Compound  Symmetry  System  Method  Result
ordered InSe$_{0.5}$S$_{0.5}$  -  two-dimensional structure, parallel-stacked bilayer with S in the hollow position  LDA  interlayer binding energy E$_b$ of the two sheets 0.162 J m⁻²
Hf2O  P-3m1  -  SevenNet-0 (machine-learned potential)  V/N 15.0 A^3/atom